Computed values

When tetragonal Ba$_4$SbTe$_2$Br in I4/mmm is calculated with GGA-PBEsol, the orientationally averaged effective hole mass (harmonic average) is 0.322 m0, the shear modulus (VRH average) is 16.34 GPa, the aggregate Young's modulus Y (VRH) is 41.25 GPa, the second-order elastic constant C$_{11}$ is 75.69 GPa and the second-order elastic constant C$_{12}$ is 7.98 GPa. When the (10$\bar{1}$0) surface of rhombohedral InSbTe$_2$ in R$\bar{3}$m (5.1 Å thick film) is calculated with SCAN+rVV10 (remark: doubtful), the work function φ is 4.4 eV. When AlBiO3 (perovskite, R3c) is measured, the density is 8.201 g/cm³ (from unit-cell volume). When monoclinic aluminum bismuth oxide AlBiO$_3$ in C2/m is calculated with HSE, the cell length a is 9.673 Å, the b-axis length is 3.890 Å, the c-axis length is 6.554 Å, the ρ$_{calc}$ is 7.738 g/cc, the mean distance to the closest neighbouring atom is 1.927 Å and the lattice angle β of the conventional cell is 98.73 deg. When trigonal uranium vanadium oxide UV$_2$O$_6$ in P$\bar{3}$1m is calculated with GGA-PBEsol, the max. atomic spin moment m$_s$ is 1.059 μB. We ran MACE-MPA-0+D3(BJ) (machine-learned potential) on a neutral indium vacancy defect (site 1 of 6) in triclinic In$_6$GaP$_4$As$_3$ in P1 (28 atoms per supercell, pure elements as reference) and found that its defect formation energy is 2.8 eV. We ran r²SCAN on tetragonal indium gallium arsenide In$_5$Ga$_2$As$_7$ in I$\bar{4}$m2 and found that its cell length a is 4.227 Å and its c-axis length is 42.00 Å. When tetragonal Cs$_2$SeF$_2$Cl$_4$ in I4/mmm is calculated with r²SCAN, the cell length a is 7.126 Å and the c-axis length is 10.30 Å. When B substituting for Ga (site 2 of 3) in In2Ga5Sb7 in I-4m2 (1 in 10) is calculated with r2SCAN+D3(BJ) (remark: doubtful: it includes the strain energy of another functional's geometry), the substitution energy is 1.9 eV.